1. glassy La₂Si₂O₇, one N2 molecule, transition-state structure in one cell's limiting constriction, whose centre lies 1.74 Å from the nearest atom of the undistorted network, shortest contact 2.43 Å from guest N to host O: r2SCAN+rVV10 (remark: a learned potential made the glass; bonds of the glass change; what the saddle joins is unconfirmed; a lower path may be missing; the top is approximate, as no saddle converged) highest harmonic eigenfrequency of the guest with the glass immobilised 2450 cm⁻¹, 2nd highest harmonic frequency from the guest-only partial Hessian 360 cm⁻¹, 3rd highest harmonic normal-mode frequency of the gas species with the glass network fixed 310 cm⁻¹, harmonic wavenumber ν̃ of the 4th highest guest mode in a rigid glass matrix 280 cm⁻¹, harmonic wavenumber ν̃ of the 5th highest guest mode in a rigid glass matrix 240 cm⁻¹
2. glassy HfAl₂O₅, one Kr atom, energetically preferred site in one glass model, centered 0.64 Å from the nearest atom of the unperturbed network, closest approach Kr–Al at 2.62 Å, guest at rest: r2SCAN+rVV10 (remark: a learned potential made the glass; bonds of the glass change) highest harmonic eigenfrequency of the guest with the glass immobilised 200 cm⁻¹, 2nd highest harmonic frequency from the guest-only partial Hessian 130 cm⁻¹, 3rd highest harmonic normal-mode frequency of the gas species with the glass network fixed 100 cm⁻¹
3. glassy As₂Se₃, one NO molecule, energetically preferred site in one glass model, centered 2.8 Å from the nearest atom of the unperturbed network, closest approach N–Se at 2.75 Å, guest at rest: r2SCAN+rVV10 (remark: a learned potential made the glass; the search can miss sites where the gas takes an electron or reacts) highest harmonic eigenfrequency of the guest with the glass immobilised 1810 cm⁻¹, 2nd highest harmonic frequency from the guest-only partial Hessian 260 cm⁻¹, 3rd highest harmonic normal-mode frequency of the gas species with the glass network fixed 150 cm⁻¹, harmonic wavenumber ν̃ of the 4th highest guest mode in a rigid glass matrix 130 cm⁻¹, harmonic wavenumber ν̃ of the 5th highest guest mode in a rigid glass matrix 100 cm⁻¹, harmonic wavenumber ν̃ of the 6th highest guest mode in a rigid glass matrix 90 cm⁻¹
4. glassy In₂O₃, one H2 molecule, energetically preferred site in one glass model, centered 2.63 Å from the nearest atom of the unperturbed network, closest approach H–O at 2.37 Å, guest at rest: r2SCAN+rVV10 (remark: a learned potential made the glass; for the intact gas, which may also react with the glass) highest harmonic eigenfrequency of the guest with the glass immobilised 4180 cm⁻¹, 2nd highest harmonic frequency from the guest-only partial Hessian 580 cm⁻¹, 3rd highest harmonic normal-mode frequency of the gas species with the glass network fixed 510 cm⁻¹, harmonic wavenumber ν̃ of the 4th highest guest mode in a rigid glass matrix 430 cm⁻¹, harmonic wavenumber ν̃ of the 5th highest guest mode in a rigid glass matrix 380 cm⁻¹, harmonic wavenumber ν̃ of the 6th highest guest mode in a rigid glass matrix 290 cm⁻¹
5. glassy Hf₂Si₂O₅N₂, one triplet O2 molecule, transition-state structure in one cell's limiting constriction, whose centre lies 1.23 Å from the nearest atom of the undistorted network, shortest contact 2.16 Å from guest O to host Hf: r2SCAN+rVV10 (remark: a learned potential made the glass; bonds of the glass change; the search can miss sites where the gas takes an electron or reacts; for the intact gas, which may also react with the glass; what the saddle joins is unconfirmed; the gas is partly an ion, which semilocal DFT favours; some of the gas's spin passes to the glass; the top is approximate, as no saddle converged) highest harmonic eigenfrequency of the guest with the glass immobilised 1120 cm⁻¹, 2nd highest harmonic frequency from the guest-only partial Hessian 420 cm⁻¹, 3rd highest harmonic normal-mode frequency of the gas species with the glass network fixed 410 cm⁻¹, harmonic wavenumber ν̃ of the 4th highest guest mode in a rigid glass matrix 360 cm⁻¹, harmonic wavenumber ν̃ of the 5th highest guest mode in a rigid glass matrix 210 cm⁻¹
6. glassy Ta₃N₅, one Ar atom, energetically preferred site in one glass model, centered 2.13 Å from the nearest atom of the unperturbed network, closest approach Ar–N at 2.63 Å, guest at rest: r2SCAN+rVV10 (remark: a learned potential made the glass) highest harmonic eigenfrequency of the guest with the glass immobilised 250 cm⁻¹, 2nd highest harmonic frequency from the guest-only partial Hessian 150 cm⁻¹, 3rd highest harmonic normal-mode frequency of the gas species with the glass network fixed 90 cm⁻¹
7. amorphous SnO2, one Ne atom, at one cell's lowest site, centred 1.49 Å from the nearest atom of the undisturbed glass, closest contact Ne to O 2.38 Å, at rest: r2SCAN+rVV10 (remark: a learned potential made the glass; bonds of the glass change) highest harmonic eigenfrequency of the guest with the glass immobilised 290 cm⁻¹, 2nd highest harmonic frequency from the guest-only partial Hessian 170 cm⁻¹, 3rd highest harmonic normal-mode frequency of the gas species with the glass network fixed 120 cm⁻¹
8. glassy Ga₂O₃, one Kr atom, at one cell's bottleneck, in a ring of 6 Ga and 6 O atoms, centred 1.69 Å from the nearest atom of the undisturbed glass, closest contact Kr to O 2.55 Å, at the transition state: r2SCAN+rVV10 (remark: a learned potential made the glass; bonds of the glass change) highest harmonic eigenfrequency of the guest with the glass immobilised 210 cm⁻¹, 2nd highest harmonic frequency from the guest-only partial Hessian 160 cm⁻¹
9. glassy GeS₂, one H2O molecule, energetically preferred site in one glass model, centered 2.44 Å from the nearest atom of the unperturbed network, closest approach O–Ge at 1.91 Å, guest at rest: r2SCAN+rVV10 (remark: a learned potential made the glass; bonds of the glass change) highest harmonic eigenfrequency of the guest with the glass immobilised 2880 cm⁻¹, 2nd highest harmonic frequency from the guest-only partial Hessian 2460 cm⁻¹, 3rd highest harmonic normal-mode frequency of the gas species with the glass network fixed 1520 cm⁻¹, harmonic wavenumber ν̃ of the 4th highest guest mode in a rigid glass matrix 890 cm⁻¹, harmonic wavenumber ν̃ of the 5th highest guest mode in a rigid glass matrix 760 cm⁻¹, harmonic wavenumber ν̃ of the 6th highest guest mode in a rigid glass matrix 620 cm⁻¹